formula & symmetry & system & functional & remark & result \\
\hline
hydroxylated monoclinic HfO2 (-111) facet with 2.3 terminal OH and 2.3 μ-OH groups per nm² & - & C atom (bonded to 3 H and In; one of 2 alike) of intact adsorbed InMe3, θ = 0.76 nm⁻² & r2SCAN+rVV10 & - & length of the C–H bond 1.09 Å; length of the C–In bond 2.16 Å; height relative to the topmost heavy atom of the surface before adsorption 2.5 Å \\
gas-phase dissociation GaMeF → GaF + CH3 & - & - & B2GP-PLYP-D3(BJ)//ωB97X-D3(BJ) & not checked against measurements & bond dissociation energy D_0 0.70 eV \\
hydrogenated amorphous SiCN with 39 atomic percent hydrogen (simulated as Si36N22C28H54) & - & one CO molecule, at the bottleneck in one periodic cell, closest contact 2.17 Å between C of the gas and H of the glass, opening centred 1.87 Å from the nearest atom of the undisturbed structure & r2SCAN+rVV10 & not checked against measurements; the glass is a bond-switching model; for the intact gas, which may also react with the glass; the gas only turns or shifts at the saddle & Ea for permeation (highest transition state on the easiest route through the glass vs. the free gas) 0.37 eV; percolation barrier for diffusion through the glass, measured from the deepest site 0.56 eV; ZPE correction to the activation energy of permeation 0.04 eV \\
the reaction NH* + O* → OH* + N* on Al/Sc-terminated Al3Sc(111) & - & - & r2SCAN+rVV10//rev-vdW-DF2 & the same calculation in rev-vdW-DF2 missed its lab check & ETS − EIS, with the reactants adsorbed separately as the initial state 1.72 eV \\
β-trisilicon tetranitride & - & O_i defect, charge +1, spin 1/2, about C1 symmetry, nucleus: O with 1 N at 1.30 Å and 1 Si at 1.66 Å, part of the defect, 1.3 Å from the atom with the most spin & DD-PBE0 on HSE06 geometries & - & Fermi contact hyperfine coupling a_iso of ¹⁷O -51.0 MHz; anisotropic ¹⁷O hyperfine coupling constant b (A∥ = a + 2b) -40.7 MHz; ¹⁷O nuclear quadrupole coupling e²Qq/h -11.7 MHz; atomic spin population (Voronoi partitioning) 0.218 electrons \\
a-SiO2 with a surface OH coverage of 4.1 per nm² & - & reaction O-H* + SiH(NMe2)3 → O-SiH(NMe2)2* + HNMe2 (SiH(NMe2)3 = tris(dimethylamino)silane), supercell area of 1.45 nm² & r2SCAN+rVV10 & one patch of a glass that a learned potential made; the slab has a lower form & d_Si-O (new bond, product state) 1.69 Å; d_H-O (new bond, product state) 0.97 Å \\
outward diffusion of B at the Si-terminated C54-TiSi2(111) surface & - & axes a < b < c, 1.5 B atoms/nm², from its most stable site up to 2.15 Å deep to that on the surface & rev-vdW-DF2 + harmonic transition-state theory & not checked against measurements; the clean surface is partly reconstructed & log10 of the rate coefficient in 1/s at 200 °C 5.3; log10 of the rate coefficient in 1/s at 300 °C 6.6; log10 of the rate coefficient in 1/s at 400 °C 7.6 \\
low-density a-InGaZnO4 (ρ = 4.75 g/cm³) & - & Ga atom (bonded to 4 O; 3.19 Å from the defect) at an O vacancy holding two H (charge 0; as two H on metals; the missing O was bonded to 2 In and 1 Ga; nearest metals Ga at 1.7 Å, In at 2.0 Å, In at 2.4 Å, Ga at 3.3 Å and Zn at 3.8 Å) & LAK on r2SCAN geometries & such values missed their lab check; a learned potential made the glass & C_Q (e²qQ/h) of ⁷¹Ga 11.5 MHz \\
4H-carborundum & P63mc, hexagonal & F_i migration, path: the lowest for long-range travel within one plane, charge -1 & r2SCAN & a rival form or path lies close; not checked against measurements & energy barrier to migration with the cell volume changed hydrostatically by -1.5% 2.466 eV; energy barrier to migration with the cell volume changed hydrostatically by +1.5% 2.256 eV; Em at -2% biaxial (001) in-plane strain 2.155 eV; Em at +2% biaxial (001) in-plane strain 2.518 eV; migration energy at -1% strain under uniaxial stress along [100], most favorable orientation 2.311 eV; migration energy at +1% strain under uniaxial stress along [100], most favorable orientation 2.388 eV \\
N_O in amorphous In-Ga-Zn-O (In:Ga:Zn = 4:2:3) & - & O site with Zn–O = 1.90 Å and In–O = 2.05, 2.19 Å before defect formation & HSE06 & a learned potential made the glass; not checked against measurements, and a related check on crystals missed; a single hole may be bound too weakly; one site in one model; may include the glass's own relaxation & (+/0) CTL below the CBM 0.42 eV; (0/-) CTL below the CBM 0.66 eV; (+/0) CTL above the VBM 1.82 eV; (0/-) CTL above the VBM 1.59 eV \\
the reaction Pt(CH2CHCH2)* + H* → Pt* + CH3CHCH2* on Si-terminated PtSi(011) (axes b < a < c) & - & - & harmonic transition-state theory on optB88-vdW//rev-vdW-DF2 & the same calculation in rev-vdW-DF2 missed its lab check on barriers; the saddle is mainly another motion than the bond's breaking & base-10 logarithm of the per-site forward rate constant in s⁻¹ at 200 °C and unit coverages -3.1; base-10 logarithm of the per-site forward rate constant in s⁻¹ at 300 °C and unit coverages -0.2; base-10 logarithm of the per-site forward rate constant in s⁻¹ at 400 °C and unit coverages 1.8; log₁₀(k_−1/s⁻¹), reverse step, per site with θ = 1 for each reacting adsorbate, T = 300 °C 3.7 \\
moly disilicide & - & (2 1 -1)-oriented surface, C11b structure, unreconstructed, vicinal to (110), second lowest-energy edge termination in PBEsol at midway chemical potentials, whose least coordinated atom is Si with 5 neighbours, with 1 more Si atom per period than the crystal and its terraces would have & r2SCAN+rVV10 on rescaled PBEsol geometries & not checked against measurements & surface energy (chemical potentials midway between the pure elements' limits) 2.93 J/m2 \\
NiSi(010) (clean surface, Pnma indexing, b = shortest axis) & - & Br atom (bonded to Si of the surface) of reacted HBr (split into Br (on Si) and H (on Si)), θ = 0.89 nm⁻² & r2SCAN on r2SCAN+rVV10 geometries & the thin slab distorts; the surface is metastable, as it has a lower form; other products may be lower & atoms-in-molecules (AIM) charge on Br in the ground state -0.67 e; Q_Bader of Br (final state, incl. core-hole charge) -0.04 e; Bader electron gain ΔN of the adsorbate in response to core ionization (overestimates the transferred charge) 0.37 \\
near-interface oxygen vacancy in a-Al2O3/a-SiO2 & - & 1.2 Å into the amorphous Al2O3 from interface 1, total charge +2, reaction: H in the O vacancy + H on a nearby anion → the vacancy + H2 & HSE06 & one path at one site in one model; the reactants have a lower arrangement; not checked against measurements & total-energy change from initial to final state 0.09 eV \\
V_N defect in the interface region of SiO2 on GaN(1-100) & - & 3.3 Å into the GaN from interface 1, total charge +2, reaction: H in the N vacancy → the vacancy + H on a nearby anion & HSE06 + transition-state theory with a kT/h prefactor & one path at one site in one model; not checked against measurements & log₁₀ of the forward reaction rate (s⁻¹) including zero-point energy at 125 °C -12.3; log₁₀ of the forward reaction rate (s⁻¹) including zero-point energy at 400 °C -1.8; log10 of the ZPE-corrected reverse rate constant in s⁻¹ at 125 °C 0.1; log10 of the ZPE-corrected reverse rate constant in s⁻¹ at 400 °C 5.6 \\
Ag & Fm-3m & La on Ag's site at the intrinsic stacking fault on (111) & r2SCAN (VASP) & not checked against measurements & ΔE_seg (site adjacent to the fault plane, nearest position, negative = segregation favored) -0.038 eV \\
first intermediate in the aqueous cleavage of the Si-Ge bond of SiH(GeH3)2-GeH3 (a cluster model of SiGe) by water & - & 3 further explicit waters, in pure water, associative path; at this point: adduct & B3LYP-D4/C-PCM & - & length of the Si–Ge bond to the leaving group 2.640 Å; d(Si–O) of the new bond 1.856 Å; angle between the newly formed bond and the leaving-group bond 176 ° \\
gaseous Nb(NtBu)(OH)⁻ & - & quartet, anion of: (tert-butylimido)(hydroxo)niobium & ωB97X-D3(BJ) & a ground state's spin is unsure & ZPVE 3.730 eV \\
amorphous MoO3 with an OH density of 4.1 nm⁻², as a model of native Mo oxide & - & reaction [C2H3O2]* + Hf(NMe2)4 → NMe2* + [C2H3O2]Hf(NMe2)3* (Hf(NMe2)4 = tetrakis(dimethylamido)hafnium) at a full inhibitor layer of acetic acid (bound by AcOH + OH* → C2H3O2* + H2O; 4.1 per nm²), 1.46 nm² supercell, gas pressure 10 Pa & transition-state theory on rev-vdW-DF2//r2SCAN+rVV10 & not checked against measurements; a lower path may exist; from a constrained structure, not a true saddle; includes a rearrangement of the surface; one patch of a glass that a learned potential made; the reference layer relaxed to a lower form; with estimated vibrations & Arrhenius activation energy of the surface reaction starting from the adsorbed state at 250 °C 0.29 eV; log10[k(250 °C)/s⁻¹] for the adsorbed precursor state reacting 9.8 \\
gaseous La(OH)⁻ & - & doublet, anion of: hydroxolanthanum & ωB97X-D3(BJ) & - & Hirshfeld charge on La -0.62 e; Hirshfeld charge on the OH ligand -0.38 e; Hirshfeld Nα − Nβ for the La atom 0.99; OH ligand Hirshfeld spin population 0.01 \\
monoclinic (P21/c) ZrO2 with Ti on 6.25% of the cation sites & - & clamped to the polar phase's (001) plane at -1% biaxial strain, in its own lowest orientation, one quasi-random Zr30Ti2O64 cell & LDA & not checked against measurements & smallest of the three pseudocubic lattice parameters 4.945 Å; intermediate pseudocubic lattice constant 5.149 Å; largest pseudocubic lattice parameter 5.258 Å \\
dissociation of adsorbed CH3CH2CH3 into CH3CH2CH2* and H* on Si-terminated CoSi2(111) & - & - & harmonic transition-state theory on rev-vdW-DF2 & this method missed its lab check on barriers & base-10 logarithm of the forward reaction rate constant in s⁻¹ at 200 °C 0.0; base-10 logarithm of the forward reaction rate constant in s⁻¹ at 300 °C 2.1; base-10 logarithm of the forward reaction rate constant in s⁻¹ at 400 °C 3.5; log₁₀(k_−1/s⁻¹), reverse step, per site with θ = 1 for each reacting adsorbate, T = 300 °C 1.5; log₁₀ of the surface reaction probability per collision from the gas phase at 300 °C -10.8 \\
interstitial molecular O2 in amorphous indium zinc oxide (In:Zn = 2:1) & - & at a site beside a void where it rests at charge 0 as a triplet O2 molecule, with O bonded to Zn at 2.18 Å, In at 2.62 Å, and O bonded to In at 2.59 Å & HISS & a learned potential made the glass; not checked against measurements, and a related check on crystals missed; one site in one model & (0/2-) CTL below the CBM 1.00 eV \\
the second transition state in the aqueous cleavage of the Si-N bond of Si(OH)F2-NHSiH3 (a cluster model of silicon nitride) by F⁻ & - & 3 further explicit waters, etchant at 1 mol/L, associative path; at this point: 2 H transfers & ωB97M-V/SMD//B3LYP-D4 & - & Wiberg bond index of the Si–N bond to the leaving group 0.59; IAO-derived charge of the silicon center 1.92 e; q_IAO(leaving N) -1.09 e \\